BaCu₂GeSe₂S₂ (P3₁21) by DFT-r2SCAN → bulk elastic modulus 57 GPa